Computed values

Compound & Space group & Case & Theory & Remark & Result \\
\hline
scandium cobalt hydride (ScCoH3) & #63 & - & HSE06 & - & density of states within about 0.2 eV of the Fermi level 0.097 states/eV per atom \\
Mo-Ru-Al compound MoRu6Al5 & #71 & (001) surface plane, t_film = 19.0 Å & PBEsol & - & density of states within about 0.2 eV of the Fermi level 0.587 states/eV per atom \\
MgRuO4 & P2/c & (001) surface, 10.1 Å film & optB86b-vdW & - & density of states within about 0.2 eV of the Fermi level 0.709 states/eV per atom \\
Ni3Te2Se4 & #12 & - & LDA & - & density of states within about 0.2 eV of the Fermi level 0.564 states/eV per atom \\
Fe-Pt-Pd-Ni compound Fe6PtPdNi2 & #99 & (110) surface plane, t_film = 5.6 Å & HSE06 & - & density of states within about 0.2 eV of the Fermi level 0.342 states/eV per atom; largest spin moment on one atom 3.523 μB \\
barium gallium silicide (Ba2Ga3Si) & #187 & - & GAM & - & density of states within about 0.2 eV of the Fermi level 0.786 states/eV per atom \\
indium gallium telluride (In2GaTe3) & #139 & (100) surface plane, t_film = 4.3 Å & PBEsol & - & density of states within about 0.2 eV of the Fermi level 0.420 states/eV per atom \\
Zr6PtPd & I4/mmm & (100) surface, 4.7 Å film & HSE06 & doubtful & density of states within about 0.2 eV of the Fermi level 0.626 states/eV per atom \\